Compound, System, Method, Remark, Result
the reaction NH* + O* → OH* + N* on Hf/N-terminated HfN(100), -, harmonic transition-state theory on rev-vdW-DF2, this method missed its lab check on barriers, "log10 of the forward rate constant in site⁻¹ s⁻¹ at 200 °C and unit coverages 3.2; log10 of the forward rate constant in site⁻¹ s⁻¹ at 300 °C and unit coverages 4.7; log10 of the forward rate constant in site⁻¹ s⁻¹ at 400 °C and unit coverages 5.7; log10(k_rev/s⁻¹) at 300 °C, per site at unit coverages 11.1"
scission of Al(C2H5)I* into AlI* and C2H5* on Al-terminated ZrAl3 (110) in the D0₂₃ (ZrAl3-type) structure, -, harmonic transition-state theory on rev-vdW-DF2, this method missed its lab check on barriers, "log10 of the rate constant of the forward reaction in s⁻¹ at 200 °C 7.5; log10 of the rate constant of the forward reaction in s⁻¹ at 300 °C 8.3; log10 of the rate constant of the forward reaction in s⁻¹ at 400 °C 8.9; log10(k_rev/s⁻¹) at 300 °C, per site at unit coverages 11.8"
the reaction SiBrCl2* → SiCl2* + Br* on Sc/Si-terminated ScSi(010) (axes c < a < b), -, harmonic transition-state theory on rev-vdW-DF2, this method missed its lab check on barriers, "log10 of the rate constant of the forward reaction in s⁻¹ at 200 °C 11.5; log10 of the rate constant of the forward reaction in s⁻¹ at 300 °C 11.6; log10 of the rate constant of the forward reaction in s⁻¹ at 400 °C 11.8; log10(k_rev/s⁻¹) at 300 °C, per site at unit coverages 0.6"
the reaction Ir(acac)(CO)2* → Ir(CO)2* + acac* on Ir(111) precovered with 6.2 CH3 per nm², "1.61 nm² cell, acac: acetylacetonate", harmonic transition-state theory on rev-vdW-DF2, "this method missed its lab check on clean surfaces' barriers; DFT didn't follow the whole path; may be too fast, as any rise to the separated fragments isn't counted", "log10 of the rate constant of the forward reaction in s⁻¹ at 200 °C -7.0; log10 of the rate constant of the forward reaction in s⁻¹ at 300 °C -3.5; log10 of the rate constant of the forward reaction in s⁻¹ at 400 °C -1.0; base-10 logarithm of the reaction probability per incident gas molecule at 300 °C, if not blocked by the layer -8.8"
H transfer from adsorbed CH3C(CH2)CH3 to the Mo/Si-terminated tetragonal MoSi2(110) surface to give CH3C(CH)CH3* and H*, -, harmonic transition-state theory on RPBE//rev-vdW-DF2, "the reactant is unbound in this method, so this means little", log10 of the rate constant of the forward reaction in s⁻¹ at 200 °C 7.9; log10 of the rate constant of the forward reaction in s⁻¹ at 300 °C 8.9; log10 of the rate constant of the forward reaction in s⁻¹ at 400 °C 9.6
CH3CH2I* → C2H5* + I* on Ru(0001) at a DMPD precoverage of 1.3 nm⁻², "1.59 nm² cell, dmpd: 2,4-dimethylpentadienyl", harmonic transition-state theory on r2SCAN+rVV10//rev-vdW-DF2, the same calculation in rev-vdW-DF2 missed its lab check on clean surfaces' barriers; further bonds break past the saddle, "log10 of the rate constant of the forward reaction in s⁻¹ at 200 °C 11.5; log10 of the rate constant of the forward reaction in s⁻¹ at 300 °C 11.7; log10 of the rate constant of the forward reaction in s⁻¹ at 400 °C 11.9; log10(k_rev/s⁻¹) at 300 °C, per site at unit coverages -3.3"
the reaction H2* + F* → HF* + H* on Mo(321) precovered with 10.8 F per nm², 1.11 nm² cell, harmonic transition-state theory on r2SCAN+rVV10//rev-vdW-DF2, the same calculation in rev-vdW-DF2 missed its lab check on clean surfaces' barriers, "log10 of the forward rate constant in site⁻¹ s⁻¹ at 200 °C and unit coverages 0.9; log10 of the forward rate constant in site⁻¹ s⁻¹ at 300 °C and unit coverages 2.5; log10 of the forward rate constant in site⁻¹ s⁻¹ at 400 °C and unit coverages 3.6; log10(k_rev/s⁻¹) at 300 °C, per site at unit coverages 7.1"
reaction Rh(C2H4)2(Cp)* → Rh(C2H4)2* + (Cp)* on Rh(111) precovered with 7.6 CO per nm², lateral cell area: 1.57 nm², harmonic transition-state theory on r2SCAN+rVV10//rev-vdW-DF2, "the same calculation in rev-vdW-DF2 missed its lab check on clean surfaces' barriers; DFT didn't follow the whole path; the slab's lower magnetic state isn't used; may be too fast, as any rise to the separated fragments isn't counted", log10 of the rate constant of the forward reaction in s⁻¹ at 200 °C 5.7; log10 of the rate constant of the forward reaction in s⁻¹ at 300 °C 6.9; log10 of the rate constant of the forward reaction in s⁻¹ at 400 °C 7.7
cyclo[C(CH3)(SiI3)CHCHCHCH]* → cyclo[C(CH3)(SiI2)CHCHCHCH]* + I* on the Si-terminated HfSi(210) surface (b < c < a setting), -, harmonic transition-state theory on optB88-vdW//rev-vdW-DF2, "the same calculation in rev-vdW-DF2 missed its lab check on barriers; an adsorbate has partly split; the barrier may be too low, as DFT didn't follow the whole path; it probably has a faster way to split", log10 of the rate constant of the forward reaction in s⁻¹ at 200 °C 12.5; log10 of the rate constant of the forward reaction in s⁻¹ at 300 °C 12.4; log10 of the rate constant of the forward reaction in s⁻¹ at 400 °C 12.4
the reaction Al(CH2CHCH2)(CH3)* → Al(CH3)* + CH2CHCH2* on Al-terminated Ni2Al3(10-11), -, harmonic transition-state theory on optB88-vdW//rev-vdW-DF2, the same calculation in rev-vdW-DF2 missed its lab check on barriers, "log10 of the rate constant of the forward reaction in s⁻¹ at 200 °C 10.2; log10 of the rate constant of the forward reaction in s⁻¹ at 300 °C 10.6; log10 of the rate constant of the forward reaction in s⁻¹ at 400 °C 11.0; log10(k_rev/s⁻¹) at 300 °C, per site at unit coverages 4.1"
the reaction NH2* + O* → NH* + OH* on Si/Ti-terminated C54-TiSi2(131) (axes a < b < c), -, harmonic transition-state theory on rev-vdW-DF2, this method missed its lab check on barriers; a much lower path may exist, "log10 of the forward rate constant in site⁻¹ s⁻¹ at 200 °C and unit coverages -0.6; log10 of the forward rate constant in site⁻¹ s⁻¹ at 300 °C and unit coverages 1.8; log10 of the forward rate constant in site⁻¹ s⁻¹ at 400 °C and unit coverages 3.5; log10(k_rev/s⁻¹) at 300 °C, per site at unit coverages 1.9"
dissociation of adsorbed SiHCl3 into adsorbed SiHCl2 and Cl on PF3-precovered Ni/Si-terminated NiSi(111) (2.6 PF3/nm²), lateral cell area: 1.16 nm², harmonic transition-state theory on optB88-vdW//rev-vdW-DF2, "the same calculation in rev-vdW-DF2 missed its lab check on clean surfaces' barriers; the layer rearranges into a higher form than its reference, and a lower one may exist; the saddle is mainly another motion than the bond's breaking", "log10 of the rate constant of the forward reaction in s⁻¹ at 200 °C 4.2; log10 of the rate constant of the forward reaction in s⁻¹ at 300 °C 5.5; log10 of the rate constant of the forward reaction in s⁻¹ at 400 °C 6.5; log10(k_rev/s⁻¹) at 300 °C, per site at unit coverages -5.4; base-10 logarithm of the reaction probability per incident gas molecule at 300 °C, if not blocked by the layer -6.4"
dissociation of adsorbed SiHCl3 into adsorbed SiHCl2 and Cl on PF3-precovered Co/Si-terminated CoSi(100) (4.3 PF3/nm²), lateral cell area: 1.17 nm², harmonic transition-state theory on r2SCAN+rVV10//rev-vdW-DF2, the same calculation in rev-vdW-DF2 missed its lab check on clean surfaces' barriers; an adsorbed state may be short-lived; the saddle has no imaginary mode on a rigid slab; an earlier saddle may be higher; the slab's lower magnetic state isn't used, log10 of the rate constant of the forward reaction in s⁻¹ at 200 °C -2.1; log10 of the rate constant of the forward reaction in s⁻¹ at 300 °C 0.2; log10 of the rate constant of the forward reaction in s⁻¹ at 400 °C 1.8
the reaction CH2OH* → CHOH* + H* on Si-terminated ZrSi2(021) (axes c < a < b), -, harmonic transition-state theory on r2SCAN+rVV10//rev-vdW-DF2, the same calculation in rev-vdW-DF2 missed its lab check on barriers, "log10 of the rate constant of the forward reaction in s⁻¹ at 200 °C 0.2; log10 of the rate constant of the forward reaction in s⁻¹ at 300 °C 2.4; log10 of the rate constant of the forward reaction in s⁻¹ at 400 °C 3.9; log10(k_rev/s⁻¹) at 300 °C, per site at unit coverages 5.3"
the reaction CH2CCH* → CH2CC* + H* on Al/Cu-terminated θ-CuAl2(101), -, harmonic transition-state theory on optB88-vdW//rev-vdW-DF2, the same calculation in rev-vdW-DF2 missed its lab check on barriers, "log10 of the rate constant of the forward reaction in s⁻¹ at 200 °C -2.0; log10 of the rate constant of the forward reaction in s⁻¹ at 300 °C 0.7; log10 of the rate constant of the forward reaction in s⁻¹ at 400 °C 2.7; log10(k_rev/s⁻¹) at 300 °C, per site at unit coverages 3.4"
reaction TiCp(NH)Cl3* + H* → TiCp(NH)Cl2* + HCl* on N/Ti-terminated TiN(100), -, harmonic transition-state theory on RPBE//rev-vdW-DF2, a reactant or product has no intact minimum, log10 of the forward rate constant in site⁻¹ s⁻¹ at 200 °C and unit coverages -4.7; log10 of the forward rate constant in site⁻¹ s⁻¹ at 300 °C and unit coverages -1.6; log10 of the forward rate constant in site⁻¹ s⁻¹ at 400 °C and unit coverages 0.6
"CH3CH(CH3)O elimination from surface-bound Ti(CH3CH(CH3)O)3, giving adsorbed Ti(CH3CH(CH3)O)2 and adsorbed CH3CH(CH3)O, on Si/Ti-terminated Ti5Si3(0001)", -, harmonic transition-state theory on r2SCAN+rVV10//rev-vdW-DF2, "the same calculation in rev-vdW-DF2 missed its lab check on barriers; run without spin, with rev-vdW-DF2's change with spin added; the program warned about an electronic state", "log10 of the rate constant of the forward reaction in s⁻¹ at 200 °C 6.6; log10 of the rate constant of the forward reaction in s⁻¹ at 300 °C 7.7; log10 of the rate constant of the forward reaction in s⁻¹ at 400 °C 8.5; log10(k_rev/s⁻¹) at 300 °C, per site at unit coverages 0.8"
reaction Si3H8* + Cl* → SiH3SiH2SiH2* + HCl* on Ru/Si-terminated CsCl-type RuSi(110) precovered with 7.2 Cl per nm², lateral cell area: 0.97 nm², harmonic transition-state theory on r2SCAN+rVV10//rev-vdW-DF2, "the same calculation in rev-vdW-DF2 missed its lab check on clean surfaces' barriers; the surface itself rearranges; the layer rearranges into a higher form than its reference, and a lower one may exist; it may split as it lands; the barrier may be too high, as the path starts above the reactants' lowest state; the barrier may be too low, as DFT didn't follow the whole path", log10 of the forward rate constant in site⁻¹ s⁻¹ at 200 °C and unit coverages -15.0; log10 of the forward rate constant in site⁻¹ s⁻¹ at 300 °C and unit coverages -9.9; log10 of the forward rate constant in site⁻¹ s⁻¹ at 400 °C and unit coverages -6.4
the reaction CH3CH(CH2)NCCH3* → CH3C(CH2)NCCH3* + H* on Co/Si-terminated CoSi2(110), -, harmonic transition-state theory on RPBE//rev-vdW-DF2, -, log10 of the rate constant of the forward reaction in s⁻¹ at 200 °C 1.9; log10 of the rate constant of the forward reaction in s⁻¹ at 300 °C 3.8; log10 of the rate constant of the forward reaction in s⁻¹ at 400 °C 5.1
the reaction CH3N* → CH2N* + H* on Al/Cu-terminated η2-CuAl(001) (axes b < c < a), -, harmonic transition-state theory on optB88-vdW//rev-vdW-DF2, the same calculation in rev-vdW-DF2 missed its lab check on barriers, "log10 of the rate constant of the forward reaction in s⁻¹ at 200 °C 9.7; log10 of the rate constant of the forward reaction in s⁻¹ at 300 °C 10.2; log10 of the rate constant of the forward reaction in s⁻¹ at 400 °C 10.5; log10(k_rev/s⁻¹) at 300 °C, per site at unit coverages 10.8"
splitting of chemisorbed CH3CO into adsorbed CH3C and an oxygen adatom on Al-terminated NiAl(100), -, harmonic transition-state theory on rev-vdW-DF2, this method missed its lab check on barriers, "log10 of the rate constant of the forward reaction in s⁻¹ at 200 °C 9.6; log10 of the rate constant of the forward reaction in s⁻¹ at 300 °C 10.2; log10 of the rate constant of the forward reaction in s⁻¹ at 400 °C 10.7; log10(k_rev/s⁻¹) at 300 °C, per site at unit coverages 2.5"
"loss of one H atom from adsorbed CH3NC(CH3)NCH to the Al/Ru-terminated RuAl(110) surface, leaving CH2NC(CH3)NCH* and H*", -, harmonic transition-state theory on optB88-vdW//rev-vdW-DF2, the same calculation in rev-vdW-DF2 missed its lab check on barriers, "log10 of the rate constant of the forward reaction in s⁻¹ at 200 °C 5.3; log10 of the rate constant of the forward reaction in s⁻¹ at 300 °C 6.5; log10 of the rate constant of the forward reaction in s⁻¹ at 400 °C 7.4; log10(k_rev/s⁻¹) at 300 °C, per site at unit coverages 6.5"